{"compound": "TaHfCN", "space_group": "R3m", "system": "neutral carbon-on-nitrogen antisite, 28-atom supercell, elemental reference states", "method": "rSCAN", "remark": "doubtful: it includes the strain energy of another functional's geometry", "formation energy E_f [eV]": 1.14}
{"compound": "cubic perovskite TiBaO3", "system": "neutral oxygen vacancy, 35-atom supercell, elemental reference states", "method": "DFT (PBEsol)", "formation energy E_f [eV]": 4.97}
{"compound": "Al6P5As", "space_group": "Pmm2", "system": "neutral hydrogen at an interstitial site, 24-atom supercell, elemental reference states", "method": "PET-OMat-S (machine-learned potential)", "formation energy E_f [eV]": 1.49}
{"compound": "Sb6SeTe8", "space_group": "P1", "system": "neutral Sb vacancy (site 4 of 6), 30-atom cell, from the pure elements", "method": "PBE+D3(BJ)", "remark": "doubtful", "formation energy E_f [eV]": 1.50}